DFT results

Al<sub>4</sub>HfS<sub>8</sub> in P2/m, element: S by r²SCAN+D4 → surface sulfur vacancy formation energy 2.95 eV
BaLu<sub>2</sub>Hf<sub>4</sub>S<sub>12</sub> in P-1 by r²SCAN+rVV10 → surface sulfur vacancy formation energy 4.54 eV
1T-ZrS<sub>2</sub> in P-3m1, element: S by r²SCAN+D4 → surface sulfur vacancy formation energy 3.60 eV
Lu<sub>2</sub>HfS<sub>5</sub> in P-1, element: S by r²SCAN+D4 → surface sulfur vacancy formation energy 4.47 eV
Sc<sub>4</sub>Hf<sub>3</sub>S<sub>12</sub> in C2/m, element: S by r²SCAN+D4 → surface sulfur vacancy formation energy 4.07 eV
AgScHf<sub>2</sub>S<sub>6</sub> in P-31m, element: S by r²SCAN+rVV10 → surface sulfur vacancy formation energy 3.09 eV
1T-HfS<sub>2</sub> in P-3m1, element: S by r²SCAN+D4 → surface sulfur vacancy formation energy 4.35 eV
Lu<sub>2</sub>Hf<sub>3</sub>S<sub>9</sub> in C2/m, element: S by r²SCAN+D4 → surface sulfur vacancy formation energy 4.30 eV